When La4Rh4InPb (C2/m) is calculated with optPBE-vdW, the formation energy is -0.70 eV/atom.